Simulation summary

| Compound | Space group | System | Method | Remark | Result |
|---|---|---|---|---|---|
| rutile GeO2 | P42/mnm | Au on Ge's site, in its lowest form at each charge | DD-r2SCAN | the supercell may bias an open shell's anisotropy; not checked against measurements | lowest principal value of the elastic dipole (positive if it expands the crystal) (charge -1, Fermi level at the valence band top) 14.1 eV; middle principal value of the elastic dipole (positive if it expands the crystal) (charge -1, Fermi level at the valence band top) 23.1 eV; highest principal value of the elastic dipole (positive if it expands the crystal) (charge -1, Fermi level at the valence band top) 27.0 eV |
| AlSb (F-43m) with Be on 1.56% of the Al sites (2.7×10²⁰ cm⁻³) | - | periodic array of neutral dopants, at the undoped r2SCAN+rVV10 lattice, no spin-orbit coupling | r²SCAN | not checked against measurements | Fermi level below the valence band edge (undoped host with as many holes in jellium) 0.110 eV |
| the reactant complex of the gas-phase oxidative addition Rh(C2H4)2(acac) + HF → RhH(C2H4)2(acac)F | - | singlet; acac: acetylacetonate | PBE0-D3(BJ)//ωB97X-D3(BJ) | not checked against measurements | enthalpy at 298 K relative to the separated reactants -41.7 kJ/mol |
| the reaction RhCl(CO)2* + H* → Rh(CO)2* + HCl* on Rh(211) precovered with 11.2 H per nm² | - | 1.07 nm² cell | harmonic transition-state theory on r2SCAN+rVV10//rev-vdW-DF2 | the same calculation in rev-vdW-DF2 missed its lab check on clean surfaces' barriers; the barrier may be too low, as DFT didn't follow the whole path; DFT didn't follow the whole path; the slab's lower magnetic state isn't used; may be too fast, as any rise to the separated fragments isn't counted | log10 of the forward rate constant in s⁻¹ (200 °C, per site at unit coverages) -1.9; log10 of the forward rate constant in s⁻¹ (300 °C, per site at unit coverages) 1.1; log10 of the forward rate constant in s⁻¹ (400 °C, per site at unit coverages) 3.2 |
| gaseous Hf(NMe2)3(NSi2H6) | - | name: tris(dimethylamido)(disilylamido)hafnium | G0W0@ωB97X-D3(BJ)//ωB97X-D3(BJ) | not checked against measurements | binding energy of occupied level 19 (counted from the highest, with levels of like energy grouped) 22.8 eV; binding energy of occupied level 20 (counted from the highest, with levels of like energy grouped) 24.5 eV; binding energy of occupied level 21 (counted from the highest, with levels of like energy grouped) 27.0 eV |
| (La, V) co-doped rutile TiO₂ with 1 La and 1 V on Ti sites in 16 formula units | - | most stable arrangement identified, P1 cell fully relaxed at 0 GPa | GGA-PBEsol | not checked against measurements; the rutile cell is partly reconstructed; the rutile cell can't hold a distortion that may lower it | lowest zone-center optical phonon (48-atom cell, no LO-TO splitting) 55 cm-1; highest zone-center optical phonon (48-atom cell, no LO-TO splitting) 847 cm-1 |
| amorphous 1:3:6 indium-gallium-zinc oxide | - | Zn atom (bonded to 4 O; 3.80 Å from the defect) at interstitial H (charge -1; as a hydroxyl; nearest metals Zn at 2.2 Å, Zn at 2.4 Å, Ga at 2.4 Å, Zn at 2.7 Å and Zn at 2.8 Å) | r²SCAN | such values missed their lab check; a learned potential made the glass; metals trap two of the electrons, and in HSE06 such forms are almost never as stable as charge +1; includes a lasting rearrangement of the glass | quadrupole coupling C_Q of ⁶⁷Zn 27.2 MHz; field-gradient asymmetry η 0.49 |
| single Zr atom adsorbed on Re(0001) | - | - | r2SCAN+rVV10 | this method missed its lab check on metal adatoms | adsorption energy from the free atom (negative if bound) -6.469 eV |
| corundum (Al₂O₃) | - | substitutional Ca impurity at the Al site paired with the Cu interstitial (Ca_Al–Cuᵢ), charge -1, spin 1/2, about C3 symmetry, nucleus: O with 4 Al at 1.80 to 2.00 Å, 4.42 Å from the atom with the most spin, mean of 3 alike | PBEsol on HSE06 geometries | this charge is never the stable one | isotropic ¹⁷O hyperfine coupling a -18.2 MHz; axial ¹⁷O hyperfine coupling b (A∥ = a + 2b) -0.57 MHz; net spin on the atom (in its Voronoi cell) 0.006 electrons |
| amorphous InGaZnO₄ slab bearing 6.9 OH per square nanometer of surface | - | gain peak (mostly the O-H stretch of hydrogen-bonded OH bonded to two Zn) in the infrared difference spectrum (after less before, reacting groups only, field normal to the surface, 20 cm-1 line width) of the step O-H* + O-WF5* → (O)2WF4* + HF (earlier: WF6 binds at O-H and loses F as HF), 1.2 nm² surface cell | r2SCAN+rVV10 | such values missed their lab check in r2SCAN+rVV10; one small patch, and a learned potential made the glass; the product may have lower forms | harmonic wavenumber 3620 cm-1 |
| short-circuited W(110)/Pca2_1-ZrO₂(001)/W(110) heterostructure | - | 8 cation planes thick, bcc W strained to fit the film, abrupt single-domain model, polarization counted from cubic fluorite, with 1/2 N added for each outermost cation at its top interface, polarized toward the top interface | LDA on r2SCAN+rVV10 geometries | not checked against measurements | out-of-plane electric field in the film (negative if it opposes the polarization) -0.3 MV/cm |
| V₂N | P3̄1m, trigonal | Ga diffusion via vacancies, substituting for V, as a complex with a vacant V site | PBEsol on r2SCAN geometries | not checked against measurements | solute-vacancy binding energy (positive if they attract) 0.38 eV |
| (001)Si/HfO₂ structure | - | Hf atom (bonded to 6 O at 2.00 to 2.21 Å; 3.8 Å from the defect's centre; 5.6 Å into the amorphous HfO2 from the interface) at an O vacancy (charge 0; 6.6 Å into the amorphous HfO2 from the interface) in a stack | r2SCAN ΔSCF on HSE06 geometries | atoms' shifts narrowly missed their lab check; one small model of the interface; the frozen core made Hf's shifts 21% too large in test molecules | core-level Hf 4f binding-energy shift (relative to the same atom without the defect) -0.02 eV |
| diamond-cubic Ge | - | substitutional Co (Co_Ge), at the measured lattice, charge 0, spin 1/2, about C3v symmetry, nucleus: Ge with 4 Ge at 2.44 to 2.45 Å, 6.17 Å from the atom with the most spin, mean of 3 alike | PBEsol on HSE06 geometries | another electronic state than HSE06's; may be spin-contaminated | net spin on the atom (in its Voronoi cell) 0.014 electrons |
| gas-phase reaction PtF5 → PtF4 + F | - | - | a collision-limit estimate on CCSD(T)//PBE0-D3(BJ) with Lindemann falloff | not checked against measurements; the program warned about an electronic state; spin-orbit coupling is treated only roughly | log10 of an upper bound on the rate constant in s⁻¹ (300 °C, in 100 Pa of N2) 2.3 |
| aqueous Si–N bond cleavage in Si(NHSiH₃)(NH₂)₂-NHSiH₃ (Si3N4 cluster model) by H2O with the assistance of NH₃ | - | 3 additional explicit water molecules, 1 M etchant, associative mechanism | PBE0-D3(BJ)/SMD//B3LYP-D4 | this method missed its lab check | Gibbs energy of the product complex relative to the separated reactants (25 °C) -23.5 kJ/mol |
| entrance-channel complex of the gas-phase Hf(OH)I₃ + H₂O → Hf(OH)₂I₂ + HI protolysis | - | spin-zero state | ωB97X-D3(BJ) | - | H-I distance (bond that the reaction forms) 2.86 Å; H-I Mayer bond order (bond that the reaction forms) 0.03 |
| extra Fe atom in amorphous fluorosilicate glass (SiOF) with 7% F | - | defect charge +1, E_F at mid-gap, mean over cells (lowest-energy site in each) | HSE06 on r2SCAN geometries | not checked against measurements; the glass is a bond-switching model | solution energy (against a free Fe atom) -1.42 eV |
| monoclinic ZrO₂ | P2₁/c, monoclinic | substitutional La impurity at the Zr site paired with a substitutional Nb impurity at the Zr site (La_Zr–Nb_Zr), charge -1, spin 1/2, about C1 symmetry, nucleus: O with 1 Nb at 2.04 Å and 2 Zr at 2.10 to 2.14 Å, 2.04 Å from the atom with the most spin | HSE | - | principal ¹⁷O hyperfine value (smallest in size) -4.13 MHz; principal ¹⁷O hyperfine value (middle in size) 5.93 MHz; principal ¹⁷O hyperfine value (largest in size) 7.99 MHz; core-polarization part of the isotropic ¹⁷O hyperfine coupling 0.96 MHz |
| aqueous equilibrium [Mn(SO4)(H2O)5] + SO4²⁻ ⇌ [Mn(SO4)2(H2O)4]²⁻ + H2O | - | ligand, in any protonation state: sulfate | PBE0-D3(BJ)/SMD//B3LYP-D4 with no outer waters | the same calculation in ωB97M-V/SMD missed its lab check; the method's mean absolute error on like measurements is 10.0 log units | log10 of the binding constant at 25 °C 7.7 |
| amorphous In-Zn oxide (In:Zn = 1:2) | - | O atom (neighbours Zn at 1.94 Å (which has 5 O), Zn at 1.97 Å (4 O), Zn at 1.97 Å (5 O), Zn at 2.02 Å (4 O); 2.39 Å from the defect) at interstitial H (charge -1; as H on metal; nearest metals Zn at 1.7 Å, Zn at 1.7 Å, Zn at 2.6 Å, Zn at 2.7 Å and Zn at 2.9 Å) | LAK ΔSCF on r2SCAN geometries | not checked against measurements; a learned potential made the glass; usually not the lowest form at this charge; includes a lasting rearrangement of the glass; without the cell's charged background, about 0.2 eV higher per unit of positive charge | core-level O 1s binding-energy shift (relative to its element's mean in the defect-free film) -0.56 eV |
| amorphous 1:2:1 indium-gallium-zinc oxide | - | Ga atom (with a share of the trapped electrons; neighbours O at 1.87, 1.90 and 1.98 Å; nearest metal In at 2.66 Å; 1.6 Å from the defect) at an O vacancy (charge 0; the missing O was bonded to 1 In and 2 Ga; nearest metals Ga at 1.6 Å, In at 1.9 Å, Ga at 2.4 Å, Zn at 2.8 Å and In at 3.6 Å) | HSE06 ΔSCF on r2SCAN geometries | not checked against measurements; a learned potential made the glass | core-level Ga 2p binding-energy shift (relative to its element's mean in the defect-free film) -0.45 eV |
| ordered Hf₀.₅Zr₀.₅O₂ | Pc, monoclinic | substitutional W impurity at the Hf site paired with a Hf vacancy defect (W_Hf–v_Hf), polar orthorhombic phase, Hf and Zr in alternate (001) planes, charge -3, spin 1/2, about C1 symmetry, nucleus: Zr with 7 O at 2.03 to 2.26 Å, 3.42 Å from the atom with the most spin | HSE | not checked against measurements; the sign means little, as η is near 1 | quadrupole coupling eQVzz/h of ⁹¹Zr -22.6 MHz; field-gradient asymmetry η 0.98 |
| orthorhombic Pmc2₁ MgZnO₂ with Sn at 2.6×10²¹ cm⁻³ on 12.5% of Zn sites | - | long-range-ordered alloy, regularly spaced neutral dopants, constrained to the pristine r2SCAN cell, no SO coupling | r²SCAN | not checked against measurements; the host is distorted throughout the cell | calculated mean energy of the lowest impurity band in the gap (above the valence band edge) 0.07 eV; calculated bottom of the lowest impurity band in the gap (above the valence band edge) -0.04 eV; calculated top of the lowest impurity band in the gap (above the valence band edge) 0.13 eV; filling of the lowest impurity band in the gap 100 %; share on Sn of the lowest impurity band in the gap 6 %; share on Sn's neighbors of the lowest impurity band in the gap 20 % |